First-principles data

When the reaction Mo(MeCp)(CO)2(NO) → Mo(MeCp)(CO)(NO)* + CO (Mo(MeCp)(CO)2(NO) = dicarbonyl(methylcyclopentadienyl)(nitrosyl)molybdenum) on a-SiO$_{2}$ with a surface OH coverage of 4.1 per nm² (simulation cell cross-section 1.45 nm²) is calculated with r2SCAN+rVV10 (remark: one patch of a glass that a learned potential made; the slab has a lower form), the atoms-in-molecules (AIM) charge of the reacting O atom at the transition state is -1.50 e, the atoms-in-molecules (AIM) charge of the reacting Mo atom at the transition state is 1.59 e and the atoms-in-molecules (AIM) charge of the reacting C atom at the transition state is 1.11 e.